bilayer of HfSSe (S-Hf-Se from the bottom) on HfSSe (Se-Hf-S from the bottom) in AcB CaB stacking, bottom-up stacking notation, uppercase anions by rev-vdW-DF2 (remark: not checked against measurements) -> computed band gap 0.65 eV
organosilicate glass (SiCOH) with one methyl group to three Si (modelled as Si30C10O55H30), reaction Si-CH3 + CH3OH → Si-OCH3 + CH4 of one molecule with one Si-CH3 bond, at one 1.84 Å bond picked as typical, with the attacked Si bonded to 3 O and 1 C, and the leaving C to 3 H and 1 Si at angles of 109°, 111° and 112° to the bond by r²SCAN+rVV10 (remark: this method missed its lab check on reaction energies; the glass is a bond-switching model) -> reaction energy (from the free gas and the empty glass, with the by-product removed to the gas, negative if favourable) -1.28 eV
clean W(110), N atom (in C8H24N4Ta; bonded to 2 C and Ta, and to W of the surface; one of 3 alike) of reacted Ta(NMe2)5 (split into C8H24N4Ta (on W) and C2H6N (on W)), θ = 0.88 nm⁻² by r²SCAN ΔSCF on r²SCAN+rVV10 geometries (remark: not checked against measurements; other products may be lower) -> core-level N 1s binding-energy shift (relative to N bonded to 2 C and Ta in gaseous Ta(NMe2)5, a mean over 5 such atoms, after adding the adsorbate-free surface's work function) 0.62 eV, initial-state part of the N 1s shift (relative to N bonded to 2 C and Ta in gaseous Ta(NMe2)5, a mean over 5 such atoms, after adding the adsorbate-free surface's work function) 2.68 eV, final-state (screening) part of the N 1s shift (relative to N bonded to 2 C and Ta in gaseous Ta(NMe2)5, a mean over 5 such atoms, after adding the adsorbate-free surface's work function) -2.06 eV
H-terminated Si(100)-(2×1) (one H per dimer atom), surface Si atom (bonded to H and 2 Si; level with the adsorbate-free surface's top heavy atom) beside adsorbed atomic Cl, θ = 0.85 nm⁻² by r²SCAN ΔSCF on r²SCAN+rVV10 geometries (remark: its lab check passed, but had no case like this; a bond of the surface opens) -> core-level Si 2p3/2 binding energy (from the vacuum level of the adsorbate-free surface, calibrated to one measured line) 104.05 eV, core-level Si 2p3/2 binding-energy shift (relative to the substrate's own line) 0.20 eV, initial-state part of the Si 2p3/2 shift (relative to the substrate's own line) 0.00 eV, final-state (screening) part of the Si 2p3/2 shift (relative to the substrate's own line) 0.20 eV
amorphous gallium-zinc oxide (1:1 Ga:Zn), O atom (bonded to 2 Ga and 1 Zn; 3.25 Å from the defect) at an O vacancy (charge 0; the missing O was bonded to 1 Ga and 2 Zn; nearest metals Ga at 1.4 Å, Zn at 1.5 Å, Zn at 1.8 Å, Ga at 3.3 Å and Ga at 3.4 Å) by LAK on r²SCAN geometries (remark: such values missed their lab check; a learned potential made the glass; the sign means little, as η is near 1) -> quadrupole coupling C_Q of ¹⁷O 3.38 MHz
OH-terminated amorphous SiO2 (4.1 OH nm⁻²), band of the O-C stretch of CH3 bonded to O (mixed with the Si-O stretch of O bonded to Hf and Si; 2 modes per cell) at the reacting site after the step O-H* + O-Hf(OMe)3* → (O)2Hf(OMe)2* + MeOH (earlier: Hf(OMe)4 monomer binds at O-H and loses OMe as MeOH), supercell cross-section 1.5 nm² by PBEsol (remark: one small patch, and a learned potential made the glass; the product may have lower forms) -> mean length of the stretching bonds 1.404 Å
interstitial H in the GeO2/Ge(110) interface region, 2.4 Å on the Ge side of interface 2, coordinated by 2 Ge at charge +1 and by 1 Ge at charge -1 by r2SCAN (remark: one site in one model; one charge is only metastable; the same calculation in HSE06 missed its lab check) -> transition level above valence band of Ge (+1/0) 0.50 eV, transition level above valence band of Ge (+1/-1) 0.27 eV
monoclinic ZrO2 [P21/c], Cu on Zr's site, net spin 0 μB at charge -1 and 1 μB at charge -2 by r²SCAN + one-dimensional multiphonon theory with HSE06 coupling (remark: the spin is unsure; the host also self-traps holes; other routes probably dominate; such values missed their lab check badly, and real capture can be far faster) -> direct multiphonon capture cross-section at 300 K (hole capture at charge -2) 7.3e-16 cm²
hydroxylated wurtzite ZnO(0001), with 5.6 bridging OH per nm², O atom (in ClHOSn; bonded to H and Sn, and to Zn of the surface; donating an H bond to O) of the adsorbed product of the step O-SnCl3* + H2O → O-SnCl2(OH)* + HCl (earlier: SnCl4 binds at O-H and loses Cl as HCl), coverage 0.92 per nm² by PBEsol ΔSCF on r²SCAN+rVV10 geometries (remark: not checked against measurements; the slab has an unscreened polarization field; the product may have lower forms) -> core-level O 1s binding-energy shift (relative to O bonded to 2 H in gaseous H2O) -5.44 eV
chd* → cyclo[CH2CHCHCHCHCH]* + H* on the (111) facet of Rh precovered with 7.9 CO per square nanometre, 1.01 nm² cell, chd: 1,3-cyclohexadiene by harmonic transition-state theory on RPBE//rev-vdW-DF2 (remark: the reactant is unbound in this method, so this means little) -> log10 of the forward rate constant in s⁻¹ (200 °C) 9.4, log10 of the forward rate constant in s⁻¹ (300 °C) 10.0, log10 of the forward rate constant in s⁻¹ (400 °C) 10.4
clean Pt(111), surface Pt atom (bonded to 9 Pt, and to N of the adsorbate; 0.1 Å above the adsorbate-free surface's top heavy atom; one of 2 alike) beside the adsorbed product of the step NH3 → NH2* + H* (NH3 dissociates at a bond to H), θ = 0.94 nm⁻² by RPBE ΔSCF on r²SCAN+rVV10 geometries (remark: the program warned about the relaxation's electronic state; the product may have lower forms) -> core-level Pt 4f7/2 binding energy (from the Fermi level, calibrated to one measured line) 71.33 eV, core-level Pt 4f7/2 binding-energy shift (relative to the substrate's own line) 0.26 eV
wurtzite AlN, carbon–magnesium complex (C_N–Mg_Al), charge -1, spin 1/2, about C3v symmetry, nucleus: C with 3 Al at 1.91 Å and 1 Mg at 2.16 Å, part of the defect and with the most spin by HSE06 -> principal ¹³C hyperfine value (smallest in size) -31.1 MHz, principal ¹³C hyperfine value (middle in size) -31.1 MHz, principal ¹³C hyperfine value (largest in size) 146 MHz, core-polarization part of the isotropic ¹³C hyperfine coupling -66.1 MHz